Simulation summary

At the HSE06//r2SCAN+rVV10 level, hydroxylated monoclinic HfO2(001), with 7.6 bridging OH per nm², after replacing 1.9 OH per nm² by F (1.05 nm² cell) shows a highest occupied level of the slab's upper half (relative to vacuum) of -8.23 eV and a lowest unoccupied level of the slab's upper half (relative to vacuum) of -2.19 eV. At the HSE06//r2SCAN+rVV10 level, β-Si3N4(0001) bearing 6.0 NH2 and 6.0 NH per nm², following the adsorption of 5.3 HCl per nm² (1.50 nm² cell) shows a highest occupied level of the slab's upper half (relative to vacuum) of -6.36 eV and a lowest unoccupied level of the slab's upper half (relative to vacuum) of -0.88 eV. According to HSE06//r2SCAN+rVV10, initially bare amorphous Al2O3, after adsorbing 5.4 HCl per nm² (1.11 nm² cell) (remark: a rebuilt layer, which a real surface needn't reach; one patch of a glass that a learned potential made) has a highest occupied level of the slab's upper half (relative to vacuum) of -8.63 eV and a lowest unoccupied level of the slab's upper half (relative to vacuum) of -3.17 eV. At the r2SCAN+rVV10 level, HBr/AlN(10-10) (9.7 molecules nm⁻² adsorbed on the clean surface) (0.93 nm² cell) (remark: a rebuilt layer, which a real surface needn't reach) shows a highest occupied level of the slab's upper half (relative to vacuum) of -7.66 eV and a lowest unoccupied level of the slab's upper half (relative to vacuum) of -3.57 eV. According to HSE06//r2SCAN+rVV10, a rearranged model of OH-containing a-InGaZnO4 with HCl adsorbed at an areal density of 6.9 nm⁻² (1.16 nm² cell) (remark: a rebuilt layer, which a real surface needn't reach; one patch of a glass that a learned potential made) has a highest occupied level of the slab's upper half (relative to vacuum) of -8.57 eV and a lowest unoccupied level of the slab's upper half (relative to vacuum) of -4.57 eV. According to HSE06//r2SCAN+rVV10, Si0.5Ge0.5(100)-(2×1), with one H on each dimer atom, after replacing 3.3 H per nm² by F (1.23 nm² cell) (remark: one random arrangement of the alloy; r2SCAN+rVV10 missed its lab check on level shifts) has a highest occupied level of the slab's upper half (relative to vacuum) of -5.97 eV and a lowest unoccupied level of the slab's upper half (relative to vacuum) of -4.25 eV. According to r2SCAN+rVV10, Si(110), with one H on each top Si atom, after replacing 2.4 H per nm² by Br (1.25 nm² cell) (remark: this method missed its lab check on level shifts) has a highest occupied level of the slab's upper half (relative to vacuum) of -5.28 eV and a lowest unoccupied level of the slab's upper half (relative to vacuum) of -4.06 eV. At the r2SCAN+rVV10 level, α-cristobalite SiO2(101) with 4.9 F per nm², after replacing 3.7 O per nm² by 2 F each (1.63 nm² cell) shows a highest occupied level of the slab's upper half (relative to vacuum) of -9.64 eV and a lowest unoccupied level of the slab's upper half (relative to vacuum) of -2.38 eV.